## WMo2SnTe8, sheet, +0.75% uniaxial strain in its plane, at right angles to a shortest lattice vector
PBE+D3(BJ) results
near-Fermi-level density of states (DOS, window half-width ≈ 0.2 eV): 0.471 states/eV per atom
E_strained − E_unstrained: 0.330 meV per atom
σ2D (uniaxial, tensile positive): 0.909 N/m

## Pt2TiS6 (space group P-3m1)
r2SCAN+rVV10 results
near-Fermi-level density of states (DOS, window half-width ≈ 0.2 eV): 0.145 states/eV per atom